First-principles data

Crystal	Space group	System	Functional	Remark	WF [eV]
Ta	Im-3m, no. 229	isolated [100] wire in vacuum, 0.46 nm in diameter,, 3 atoms in one repeat length	r2SCAN meta-GGA	this method missed its lab check on elements' work functions; magnetic here, unlike the bulk, perhaps spuriously	3.72